First-principles data

Formula & Symmetry & Theory & Result \\
\hline
Sr$_{2}$CoAl$_{2}$O$_{6}$ & C2/m & HSE06 & largest local spin magnetic moment μ$_{spin}$ 2.740 Bohr magnetons \\
InBiTe$_{2}$ & C2/c & PBEsol & E$_{f}$ -0.03 eV atom⁻¹ \\